{"compound": "ordered HgS0.5Se0.5", "space_group": "P3m1", "system": "(11-20) surface, 8.5 Å thick film", "method": "DFT (r2SCAN)", "mean nearest-neighbour (NN) spacing [angstrom]": 2.511, "slab thickness between the outermost nuclei [angstrom]": 7.088, "minimum interatomic distance [angstrom]": 2.447}
{"compound": "tetragonal PbTiO3", "system": "point defect Ga_Pb, 25% Ga substitution", "method": "DFT-PBEsol", "total magnetization of the cell [Bohr magnetons]": 1}
{"compound": "Ag5CdSn2", "space_group": "Pmm2", "system": "point defect Mg_Cd, 1 out of 4", "method": "DFT-PBEsol", "lattice constant a [angstrom]": 4.748, "b-axis lattice constant [angstrom]": 6.033, "c-axis length [angstrom]": 5.219, "average distance from the dopant site to its 12 nearest neighbors [angstrom]": 2.989, "relative change in volume per atom [%]": -0.441}
{"compound": "WMo2S6", "space_group": "Cm", "system": "atomically thin sheet, 2-layer", "method": "PBE+D3(BJ)", "remark": "doubtful", "EA [eV]": 4.03}